Computed values

crystal; case; theory; remark; result
reaction RhCp(CO)2* + O* → RhCp(CO)* + CO2* on Rh(111); -; harmonic transition-state theory on r²SCAN+rVV10//rev-vdW-DF2; "the same calculation in rev-vdW-DF2 missed its lab check on barriers; a lower path, on which other bonds change too, may exist; the slab's lower magnetic state isn't used"; "log10 of the forward rate constant in s⁻¹ (200 °C, per site at unit coverages) -2.0; log10 of the forward rate constant in s⁻¹ (300 °C, per site at unit coverages) 0.6; log10 of the forward rate constant in s⁻¹ (400 °C, per site at unit coverages) 2.4; log10 of the backward rate constant in s⁻¹ (300 °C, per site at unit coverages) 2.1"
CH2CC(a) → CHCC(a) + H(a) on the Mo(321) facet; -; harmonic transition-state theory on optB88-vdW//rev-vdW-DF2; the same calculation in rev-vdW-DF2 missed its lab check on barriers; "log10 of the forward rate constant in s⁻¹ (200 °C) 8.1; log10 of the forward rate constant in s⁻¹ (300 °C) 8.9; log10 of the forward rate constant in s⁻¹ (400 °C) 9.5; log10 of the backward rate constant in s⁻¹ (300 °C, per site at unit coverages) 3.5"
reaction Ru(EtCp)(dmpd)* + H* → Ru(dmpd)* + EtCpH* on Ru(10-15); EtCpH: 1-ethylcyclopentadiene, dmpd: 2,4-dimethylpentadienyl; harmonic transition-state theory on r²SCAN+rVV10//rev-vdW-DF2; "the same calculation in rev-vdW-DF2 missed its lab check on barriers; the path may rise further; the barrier may be far too high, as the path may not begin at the reactant's lowest pose; only an estimate, as no saddle converged"; "log10 of the forward rate constant in s⁻¹ (200 °C, per site at unit coverages) -6.8; log10 of the forward rate constant in s⁻¹ (300 °C, per site at unit coverages) -3.3; log10 of the forward rate constant in s⁻¹ (400 °C, per site at unit coverages) -0.9; log10 of the backward rate constant in s⁻¹ (300 °C, per site at unit coverages) -15.0"
SiH3* ⟶ SiH2* + H* at the Si-terminated (011) facet of PtSi (lattice constants b < a < c); -; harmonic transition-state theory on optB88-vdW//rev-vdW-DF2; "the same calculation in rev-vdW-DF2 missed its lab check on barriers; the saddle has no imaginary mode on a rigid slab"; "log10 of the forward rate constant in s⁻¹ (200 °C) 3.4; log10 of the forward rate constant in s⁻¹ (300 °C) 4.8; log10 of the forward rate constant in s⁻¹ (400 °C) 5.8; log10 of the backward rate constant in s⁻¹ (300 °C, per site at unit coverages) 3.9"
reaction TiCpCl3* + H* → TiCl3* + CpH* on Al-terminated γ-TiAl(110); -; harmonic transition-state theory on rev-vdW-DF2; "this method missed its lab check on barriers; the path may rise further; only an estimate, as no saddle converged"; "log10 of the forward rate constant in s⁻¹ (200 °C, per site at unit coverages) 2.5; log10 of the forward rate constant in s⁻¹ (300 °C, per site at unit coverages) 4.2; log10 of the forward rate constant in s⁻¹ (400 °C, per site at unit coverages) 5.3; log10 of the backward rate constant in s⁻¹ (300 °C, per site at unit coverages) 7.3"
reaction cod* → cyclo[CH2CH2CHCHCH2CHCHCH]* + H* on Cu(111); cod: 1,5-cyclooctadiene; harmonic transition-state theory on RPBE//rev-vdW-DF2; the reactant is unbound in this method, so this means little; "log10 of the forward rate constant in s⁻¹ (200 °C) 0.6; log10 of the forward rate constant in s⁻¹ (300 °C) 2.7; log10 of the forward rate constant in s⁻¹ (400 °C) 4.2"
the reaction BO* → B* + O* on Al-terminated RuAl(100); -; harmonic transition-state theory on optB88-vdW//rev-vdW-DF2; the same calculation in rev-vdW-DF2 missed its lab check on barriers; "log10 of the forward rate constant in s⁻¹ (200 °C) -6.6; log10 of the forward rate constant in s⁻¹ (300 °C) -3.2; log10 of the forward rate constant in s⁻¹ (400 °C) -0.9; log10 of the backward rate constant in s⁻¹ (300 °C, per site at unit coverages) 8.2"
SiCl3* dissociation into SiCl2* and Cl* on the Si-terminated C49-TiSi2(021) surface (a < c < b); -; harmonic transition-state theory on r²SCAN+rVV10//rev-vdW-DF2; the same calculation in rev-vdW-DF2 missed its lab check on barriers; "log10 of the forward rate constant in s⁻¹ (200 °C) 6.8; log10 of the forward rate constant in s⁻¹ (300 °C) 7.8; log10 of the forward rate constant in s⁻¹ (400 °C) 8.5; log10 of the backward rate constant in s⁻¹ (300 °C, per site at unit coverages) 2.2"
dissociation of adsorbed HCN into CN* and H* on Si-terminated t-WSi2(112) (tetragonal); -; harmonic transition-state theory on RPBE//rev-vdW-DF2; the surface itself rearranges; "log10 of the forward rate constant in s⁻¹ (200 °C) 3.5; log10 of the forward rate constant in s⁻¹ (300 °C) 5.3; log10 of the forward rate constant in s⁻¹ (400 °C) 6.6"
the reaction Ir(C2H5)F5* + H* → IrF5* + C2H6* on Ir(111); -; harmonic transition-state theory on optB88-vdW//rev-vdW-DF2; "the same calculation in rev-vdW-DF2 missed its lab check on barriers; the saddle is only one stage's, and another may be higher; DFT didn't follow the whole path; further bonds break past the saddle"; "log10 of the forward rate constant in s⁻¹ (200 °C, per site at unit coverages) 0.8; log10 of the forward rate constant in s⁻¹ (300 °C, per site at unit coverages) 2.9; log10 of the forward rate constant in s⁻¹ (400 °C, per site at unit coverages) 4.4; log10 of the backward rate constant in s⁻¹ (300 °C, per site at unit coverages) 1.0"
surface step Ta(CH3)3Cl2* + H* ⟶ Ta(CH3)2Cl2* + CH4* on Al3Ta(110) terminated by Al; -; harmonic transition-state theory on r²SCAN+rVV10//rev-vdW-DF2; "the same calculation in rev-vdW-DF2 missed its lab check on barriers; an adsorbed state has a lower form, perhaps behind a barrier; a lower minimum lies just before the saddle"; "log10 of the forward rate constant in s⁻¹ (200 °C, per site at unit coverages) 8.2; log10 of the forward rate constant in s⁻¹ (300 °C, per site at unit coverages) 8.5; log10 of the forward rate constant in s⁻¹ (400 °C, per site at unit coverages) 8.7"
the reaction CH2C(O)CHCC* → CCCHCO* + CH2* on Si-terminated CoSi2(111); -; harmonic transition-state theory on RPBE//rev-vdW-DF2; -; "log10 of the forward rate constant in s⁻¹ (200 °C) 0.5; log10 of the forward rate constant in s⁻¹ (300 °C) 2.8; log10 of the forward rate constant in s⁻¹ (400 °C) 4.4; log10 of the backward rate constant in s⁻¹ (300 °C, per site at unit coverages) 6.5"
elementary step MoO2(NH2)Cl2* → MoO2Cl2* + NH2* on the Mo/N termination of β-Mo2N(001); -; harmonic transition-state theory on r²SCAN+rVV10//rev-vdW-DF2; the same calculation in rev-vdW-DF2 missed its lab check on barriers; "log10 of the forward rate constant in s⁻¹ (200 °C) 7.5; log10 of the forward rate constant in s⁻¹ (300 °C) 8.4; log10 of the forward rate constant in s⁻¹ (400 °C) 9.1; log10 of the backward rate constant in s⁻¹ (300 °C, per site at unit coverages) 2.5"
the reaction NH2* + O* → NH* + OH* on Si-terminated TaSi2(10-12); -; harmonic transition-state theory on RPBE//rev-vdW-DF2; "the surface itself rearranges; the barrier may be too low, as DFT didn't follow the whole path"; "log10 of the forward rate constant in s⁻¹ (200 °C, per site at unit coverages) 2.7; log10 of the forward rate constant in s⁻¹ (300 °C, per site at unit coverages) 4.4; log10 of the forward rate constant in s⁻¹ (400 °C, per site at unit coverages) 5.7; log10 of the backward rate constant in s⁻¹ (300 °C, per site at unit coverages) 8.3"
the reaction MoCl5* → MoCl4* + Cl* on Si-terminated Mo5Si3(110); -; harmonic transition-state theory on rev-vdW-DF2; "this method missed its lab check on barriers; it probably has a faster way to split"; "log10 of the forward rate constant in s⁻¹ (200 °C) 11.6; log10 of the forward rate constant in s⁻¹ (300 °C) 11.8; log10 of the forward rate constant in s⁻¹ (400 °C) 12.0; log10 of the reaction probability per collision from the gas (300 °C) 0.0"
the reaction AlClI* → AlI* + Cl* on Al/Ni-terminated NiAl(110); -; harmonic transition-state theory on optB88-vdW//rev-vdW-DF2; the same calculation in rev-vdW-DF2 missed its lab check on barriers; "log10 of the forward rate constant in s⁻¹ (200 °C) 7.0; log10 of the forward rate constant in s⁻¹ (300 °C) 7.9; log10 of the forward rate constant in s⁻¹ (400 °C) 8.6; log10 of the backward rate constant in s⁻¹ (300 °C, per site at unit coverages) 12.4"